First-principles data

| Crystal | Case | Method | Remark | Surface stress f_xx (x along the 5.08 Å cell edge, tensile > 0) [N/m] | Surface stress perpendicular to the 5.08 Å cell edge (tensile positive) [N/m] | Magnitude of the surface shear stress along the 5.08 Å cell edge [N/m] |
|---|---|---|---|---|---|---|
| a free-standing (110) film of 8 cation layers cut from polar orthorhombic (Pca21) ZrO2 | polar axis c, with 1 × (O replaced by 2 F) on each face per 37 Å² cell | r2SCAN+rVV10 | not checked against measurements | -1.23 | 1.27 | 0.01 |